{"formula": "C5H5AgClN3O3", "sg": "#18", "case": "vacant N site, site 4c at 0.07 0.65 0.17", "xc": "r2SCAN+rVV10 with HSE06 band edges", "(+/0) defect level above the top of the valence band [eV]": 0.82, "(+/0) defect level below the bottom of the conduction band [eV]": 2.90, "(0/-) defect level above the top of the valence band [eV]": 2.61, "(0/-) defect level below the bottom of the conduction band [eV]": 1.11}